CuS2 (Pa-3), -3% uniaxial strain along [111] by PET-OMat-S (machine-learned potential) -> energy relative to the unstrained cell 4.542 meV/atom, uniaxial stress, positive in tension -2.916 GPa